Calculated properties

When a (11-2)-oriented Fe3VSi2 surface [#12] is calculated with r²SCAN, the work function is 4.67 eV.